Simulation summary

Task: estimate the HSE06 result for Ga2Ag2LaSr (P-3m1, No. 164).
Answer: bulk modulus 45 GPa

Q: What does PBEsol give for HfSnO (P3m1)?
A: The bulk modulus is 46 GPa.